With r2SCAN ΔSCF, we obtain for a Ga atom (with a share of the trapped electrons; neighbours O at 1.86, 1.87 and 1.90 Å; nearest metal Ga at 2.37 Å; 4.18 Å from the defect) at interstitial H (charge -1; as a hydroxyl; nearest metals Ga at 2.3 Å, Ga at 2.6 Å, In at 2.9 Å, Ga at 2.9 Å and Zn at 3.0 Å) in a-InGaZnO4 (cooling rate 270 K/ps) (remark: not checked against measurements; a learned potential made the glass; metals trap two of the electrons, and in HSE06 such forms are almost never as stable as charge +1; includes a lasting rearrangement of the glass; without the cell's charged background, about 0.2 eV higher per unit of positive charge) a core-level Ga 2p binding-energy shift (relative to its element's mean in the defect-free film) of -0.42 eV.